First-principles data

Formula  Symmetry  Case  Theory  Remark  Result  lab value
Sc2SeTe2  I-4m2  -  DFT-PBE  -  volume 30.3 Å³ per atom  -
BaHfO6SrZr  R-3m  +2% uniaxial strain along [1-100]  PET-MAD-S 1.6 (machine-learned potential)  -  volume 14.5 Å³ per atom  -
Ba2Mn2OSb2  P63/mmc  -  HSEsol  not the ground state  largest spin moment on one atom 3.844 μB  -
Ag2O2Pd  Immm  at 4 GPa  DFT-r2SCAN  -  theoretical smallest direct gap 1.162 eV  -
In9Ni2Pt11  C2/m  -  DFT-PBE  -  formation energy -0.38 eV per atom  -
SSeZn2  P-4m2  -  vdW-DF-C09  -  volume 20.7 Å³ per atom  -
Ni3Ru  R-3m  -  DFT-r2SCAN  -  net magnetic moment 0.63 μB per atom  -
AuPdSn8  C222  +3.38% shear strain between [001] and [100]  DFT (LDA)  doubtful  density of states within about 0.2 eV of the Fermi level 0.445 states/eV per atom  -
cupric oxide  Cmce  -  SevenNet-0 (machine-learned potential)  doubtful: it includes the strain energy of another functional's geometry  formation energy -0.49 eV per atom  CuO (monoclinic, C2/c): formation enthalpy -155.2 kJ/mol (298 K)
L12 Pt3Sn  -  -  DFT-r2SCAN  -  density of states within about 0.2 eV of the Fermi level 0.275 states/eV per atom; mean Fermi velocity 3.241 10⁵ m/s  -
NbO10PTa2  Pm  -  DFT-PBE  -  hole mass (harmonic mean over directions) 1.945 m_e  -
Co7Mo3Nb3  R3m  +2% uniaxial strain along [0001]  DFT (LDA)  -  volume 12.5 Å³ per atom  -